Calculated properties

When NCl (Fm-3m, #225) is calculated with HSE06, the calculated VBM–CBM gap is 0.00 eV. When the niobium tungsten oxide Nb$_{12}$WO$_{33}$ (C2, #5) ((100) plane strained biaxially by +1%, remaining dimensions unchanged) is calculated with AK13, the calculated VBM–CBM gap is 2.45 eV.